Calculated properties

Within DFT-PBEsol, interstitial hydrogen (H) at the coincident interface between N-terminated wurtzite AlN(000-1) and NiAl(110) (one solute atom per 0.93 nm², with AlN strained 3.7% and -2.7% to fit a 8:11 surface-cell match at 12.4° rotation) (remark: not checked against measurements; an idealized interface, with no sites tried inside the AlN) is found to have a ground-state-site segregation energy from an interstitial site in bulk NiAl (negative if energetically favourable) of -0.81 eV.